First-principles data

Nb1 S8 V1 W2 (space group Pmm2), [100] axis strained uniaxially by -1%
functional: PBE+D3(BJ)
remark: doubtful
largest spin moment on one atom: 0.772 μB

SrMnSbF (space group P4/nmm), +3% uniaxial strain along [001]
functional: GGA-PBEsol
largest spin moment on one atom: 3.513 μB
energy relative to the unstrained cell: 2.062 meV/atom
uniaxial stress, positive in tension: 1.161 GPa

Ho1 Li1 Se2 (space group R$\bar{3}$m)
functional: PW91
largest spin moment on one atom: 3.730 μB

Fe1 Ge2 O7 Rb4 (space group P$\bar{1}$)
functional: r²SCAN
largest spin moment on one atom: 3.640 μB